Compound, Case, Functional, Remark, Energy separation from the monolayer WS2 VBM up to the (+3/+2) transition level [eV]
O vacancy with 2 N in place of 2 O beside it near the interface of amorphous HfO2 on monolayer WS2, "z = 1.1 Å into amorphous HfO2, with z = 0 at interface 1", r²SCAN+rVV10, one site in one model; a metastable level in HSE06; involves a charge at which two N have bonded as N2 or its anion; a nearby site is lower; a lower state of another sort isn't counted; includes a wider rearrangement of the stack; the same calculation in HSE06 missed its lab check, 0.98